First-principles data

Mo₂TaN₃ [No. 194]; GGA-PBEsol; density: 11.39 g/cm3; mean distance to the closest neighbouring atom: 2.176 angstrom; a: 2.857 angstrom; lattice parameter c: 17.11 angstrom
Mo₂WTa₂ [No. 69], under uniaxial strain of +1.6% in the [001] direction; PET-OMAD-S (machine-learned potential); strain energy E_s: 2.509 meV per atom; uniaxial normal stress (compression negative): 3.077 GPa
Ag3Au3Bi2 [Pm], at 1.5 GPa; GGA-PBE; density of states N(E) averaged over approximately E_F ± 0.2 eV: 0.373 states/eV per atom
Zn₄SSe₂Te [No. 156]; GGA-PBE; volume: 24.4 Å³/atom
ZnMg₂O₃ [No. 12], C2/m ordering, 44% unlike pairs; r²SCAN; ΔE relative to the C2/m ordered structure (50% unlike pairs): 1.471 meV per atom
ordered Ga₀.₇₅Al₀.₂₅N [No. 6], -1% (001) biaxial strain; GGA-PBE; CBM effective mass: 0.21 m0
CSi3O8 [Fmm2]; GGA-PBE; density: 1.948 g/cm3; mean distance to the closest neighbouring atom: 1.518 angstrom; a: 5.080 angstrom; cell length b: 12.52 angstrom; lattice parameter c: 12.02 angstrom; ⟨d_NN⟩ (C site, 4-fold coordination): 1.383 angstrom
GeSSe, sheet, +2% biaxial strain in its plane; GGA-PBE (remark: doubtful); electron affinity: 6.04 eV